Computed values

## AgMo$_{2}$O$_{8}$Sc (space group P$\bar{3}$m1)
r²SCAN results
in-plane electron effective mass m*$_{ab}$: 1.5 m_e
m$_{e}$*[001]: 26 m_e

## Ge$_{2}$NaO$_{6}$Sc pyroxene
r²SCAN results
electron effective mass at 13° from the normal to the ab plane: 0.42 m_e
electron effective mass at 13° from the a axis: 0.49 m_e
electron mass parallel to the b-axis: 0.64 m_e

## C$_{4}$H$_{4}$ON$_{2}$S (space group P$\bar{1}$)
r2SCAN+rVV10 results
conduction-band effective mass 4° off the ac-plane normal: 1.2 m_e
electron effective mass m$_{e}$* at 13° from c: 3.2 m_e
electron eff. mass (15° off the (100) normal): 9.0 m_e

## LiO$_{3}$ (space group Imm2)
r²SCAN results
effective electron mass in the a direction: 1.9 m_e
m$_{e}$*[001]: 8.2 m_e
electron mass parallel to the b-axis: 10 m_e

## Cl$_{6}$HfLiTl (space group P$\bar{3}$1c)
r2SCAN+rVV10 results
in-plane electron effective mass m*$_{ab}$: 1.8 m_e
m$_{e}$*[001]: 1.1 m_e

## H$_{2}$Na$_{3}$O$_{6}$Re (space group P2$_{1}$/m)
r²SCAN results
m$_{e}$*[001]: 3.3 m_e
electron mass parallel to the b-axis: 13 m_e
m$_{e}$* (⊥ bc): 26 m_e

## MnO$_{3}$Ti (space group Cmcm)
r2SCAN+U results
m$_{e}$*[001]: 1.3 m_e
effective electron mass in the a direction: 1.3 m_e

## IrNiO$_{6}$Zn$_{2}$ (space group P2$_{1}$/c)
r2SCAN+U results
electron eff. mass (8° off the (100) normal): 2.5 m_e
electron mass parallel to the b-axis: 4.2 m_e
electron effective mass m$_{e}$* at 8° from c: 4.9 m_e

## Cu$_{2}$LiSe$_{4}$Ta (space group P$\bar{4}$2m)
r2SCAN+rVV10 results
in-plane electron effective mass m*$_{ab}$: 1.3 m_e
m$_{e}$*[001]: 0.67 m_e

## C16H20O (space group P21)
r2SCAN+rVV10 results
electron mass parallel to the b-axis: 1.3 m_e
electron m* at 4° relative to [101]: 22 m_e
electron m* at 6° relative to [10$\bar{1}$]: 27 m_e

## Tl2CS3 (space group C2/c)
r2SCAN+rVV10 results
electron eff. mass (5° off the (100) normal): 0.64 m_e
electron mass parallel to the b-axis: 0.74 m_e
electron effective mass m$_{e}$* at 5° from c: 1.1 m_e

## I$_{3}$Na$_{7}$O$_{2}$ (space group Cmmm)
r2SCAN+rVV10 results
m$_{e}$*[001]: 0.29 m_e
effective electron mass in the a direction: 0.36 m_e
electron mass parallel to the b-axis: 0.39 m_e

## P$_{2}$PtSi$_{3}$ (space group P1)
r²SCAN results
m$_{e}$* at 43° from b: 0.14 m_e
electron effective mass at 36° from the normal to the ab plane: 0.26 m_e
conduction-band effective mass 37° off the ac-plane normal: 1.6 m_e

## BaCr$_{2}$Nb$_{2}$O$_{11}$ (space group C2)
r2SCAN+U results
electron mass parallel to the b-axis: 4.0 m_e
electron effective mass at 13° from the normal to the ab plane: 22 m_e

## Rb3KCr2Cl9 (space group P-3m1)
r2SCAN+U+rVV10 results
in-plane electron effective mass m*$_{ab}$: 1.4 m_e
m$_{e}$*[001]: 2.6 m_e

## AuBiOTe (space group P4/nmm)
r²SCAN results
in-plane electron effective mass m*$_{ab}$: 0.13 m_e
m$_{e}$*[001]: 2.5 m_e

## C$_{11}$H$_{8}$FN$_{3}$O (space group Pc)
r2SCAN+rVV10 results
electron mass parallel to the b-axis: 4.0 m_e
m$_{e}$*[001]: 7.5 m_e

## CuRhSe$_{2}$ (space group P2$_{1}$/m)
r²SCAN results
electron effective mass at 12° from the normal to the ab plane: 0.26 m_e
electron mass parallel to the b-axis: 0.31 m_e
electron effective mass at 12° from the a axis: 0.37 m_e

## AlBrS (space group C2/m)
r2SCAN+rVV10 results
electron mass parallel to the b-axis: 0.20 m_e
electron effective mass m$_{e}$* at 7° from c: 1.9 m_e
electron eff. mass (7° off the (100) normal): 11 m_e

## GeSb$_{2}$Se$_{4}$ (space group R3m)
r2SCAN+rVV10 results
in-plane electron effective mass m*$_{ab}$: 0.33 m_e
m$_{e}$*[001]: 0.79 m_e

## Na$_{3}$NbO$_{4}$ (space group P2/c)
r²SCAN results
electron effective mass m$_{e}$* at 2° from c: 3.2 m_e
electron eff. mass (2° off the (100) normal): 5.2 m_e
electron mass parallel to the b-axis: 7.6 m_e

## BiO$_{4}$V (space group Pnna)
r²SCAN results
electron mass parallel to the b-axis: 1.6 m_e
effective electron mass in the a direction: 4.0 m_e
m$_{e}$*[001]: 7.1 m_e

## Sr2Zn3O5 (space group Immm)
r²SCAN results
m$_{e}$*[001]: 0.31 m_e
electron mass parallel to the b-axis: 0.35 m_e
effective electron mass in the a direction: 0.38 m_e

## LaMg$_{2}$N$_{4}$V (space group Pmn2$_{1}$)
r²SCAN results
m$_{e}$*[001]: 2.0 m_e
electron mass parallel to the b-axis: 3.1 m_e
effective electron mass in the a direction: 3.3 m_e

## C$_{17}$H$_{19}$ClN$_{2}$O (space group P$\bar{1}$)
r2SCAN+rVV10 results
effective electron mass in the a direction: 4.2 m_e
conduction-band effective mass 4° off the ac-plane normal: 31 m_e

## BeCa$_{2}$Ge$_{2}$O$_{7}$ (space group P$\bar{4}$2$_{1}$m)
r²SCAN results
in-plane electron effective mass m*$_{ab}$: 0.47 m_e
m$_{e}$*[001]: 0.49 m_e

## Br$_{4}$CuTl$_{2}$ (space group P4/mmm)
r2SCAN+rVV10 results
in-plane electron effective mass m*$_{ab}$: 4.8 m_e

## As$_{4}$Fe (space group C222$_{1}$)
r²SCAN results
effective electron mass in the a direction: 0.92 m_e
m$_{e}$*[001]: 1.1 m_e
electron mass parallel to the b-axis: 1.4 m_e

## Ba$_{2}$NpRb$_{3}$Se$_{6}$ (space group C2/m)
r2SCAN+rVV10 results
electron mass parallel to the b-axis: 3.5 m_e
electron effective mass at 18° from the a axis: 9.7 m_e
electron effective mass at 18° from the normal to the ab plane: 18 m_e

## LaO$_{3}$ (space group Cmcm)
r²SCAN results
effective electron mass in the a direction: 2.8 m_e
m$_{e}$*[001]: 5.9 m_e
electron mass parallel to the b-axis: 7.7 m_e

## CuGeS$_{7}$Y$_{3}$ (space group P6$_{3}$)
r²SCAN results
in-plane electron effective mass m*$_{ab}$: 1.2 m_e
m$_{e}$*[001]: 0.47 m_e

## CrHfNbO6 (space group P42nm)
r2SCAN+U results
in-plane electron effective mass m*$_{ab}$: 1.8 m_e
m$_{e}$*[001]: 1.2 m_e